First-principles data

r2SCAN ΔSCF on r2SCAN+rVV10 geometries run on hydroxylated α-Al2O3(0001), with 15.3 bridging OH per nm², O atom (in a molecule with no bond to the surface; bonded to H and O; accepting an H bond from O) of intact adsorbed H2O2, coverage 0.73 per nm² (remark: not checked against measurements) finished: initial-state effect on the oxygen 1s binding-energy shift with respect to O bound to H and O in gas-phase H2O2 = -0.29 eV
r2SCAN ΔSCF run on cuprite cuprous oxide, complex of the O vacancy and Zn replacing Cu, charge -1, atom: O with 3 Cu at 1.84 to 1.86 Å and 1 Zn at 2.01 Å, 2.0 Å from the defect (remark: such values missed their lab check) finished: initial-state term of ΔEB(O 1s) (defective minus perfect crystal) = -0.68 eV
r2SCAN ΔSCF on r2SCAN+rVV10 geometries run on pristine hexagonal La2O3(0001), O atom (bonded to C, and to La of the surface; accepting an H bond from O) of intact adsorbed acetylacetone (enol), 0.83 nm⁻² coverage (remark: its lab check passed, but had no case like this; the substrate's O line converged slowly; at best metastable, as a reacted form is lower) finished: O 1s initial-state shift vs. the substrate line = 1.11 eV
r2SCAN ΔSCF on r2SCAN+rVV10 geometries run on a-HfO2 (6.7 F/nm²), O atom (bonded to Mo, and to Hf of the surface; one of 2 alike) of intact adsorbed MoO2Cl2, 0.84 nm⁻² coverage (remark: its lab check passed, but had no case like this; one small patch, and a learned potential made the glass; the surface is metastable, as it has a lower form; at best metastable, as a reacted form is lower) finished: O 1s initial-state shift vs. the substrate line = 2.80 eV
r2SCAN ΔSCF on r2SCAN+rVV10 geometries run on bare (-111) surface of monoclinic ZrO2, surface O atom (bonded to 2 Zr, and to W of the adsorbate; 0.2 Å above the adsorbate-free surface's top heavy atom) beside reacted WCl6 (split into Cl5W (on O and Zr) and Cl (on Zr)), 0.75 nm⁻² coverage (remark: its lab check passed, but had no case like this; other products may be lower) finished: O 1s initial-state shift vs. the substrate line = 2.03 eV